Calculated properties

Ti2Sn3S4Se6 (Cm) by rVV10 => enthalpy of formation -0.7 eV per atom
InBiTe (Pnma) by DFT-PBEsol => enthalpy of formation -0.2 eV per atom
orthorhombic LiH3Si2O6 (Fdd2) by MACE-MPA-0 (machine-learned potential) => enthalpy of formation -2.2 eV per atom
Sr2CdGe2OS6 (P-421m) by hybrid DFT (HSE06) => enthalpy of formation -1.4 eV per atom
tolovkite (IrSbS) (P2_13) by PET-OMat-S (machine-learned potential) => enthalpy of formation -0.5 eV per atom
orthorhombic SnTi3O (Cmcm) by DFT (LDA) (remark: doubtful: it includes the strain energy of another functional's geometry) => enthalpy of formation -1.5 eV per atom
tetragonal Au3Hf2 (P4/nmm) by r2SCAN+SOC (remark: doubtful: it includes the strain energy of another functional's geometry) => enthalpy of formation -0.6 eV per atom
orthorhombic Ni5Cr (Amm2) by BEEF-vdW (remark: doubtful: it includes the strain energy of another functional's geometry) => enthalpy of formation 0.1 eV per atom
tetragonal Ag2CaSr (P4/mmm) by DFT (r2SCAN) => enthalpy of formation -0.3 eV per atom
GaAl2N3 (Cc) by MS-B86bl (remark: doubtful: it includes the strain energy of another functional's geometry) => enthalpy of formation -1.0 eV per atom
cubic Mo2NbTi (Fm-3m) by DFT (r2SCAN) => enthalpy of formation -0.1 eV per atom
Li4Y3LuPt4Ge4 (P-43m) by DFT-PBEsol => enthalpy of formation -0.9 eV per atom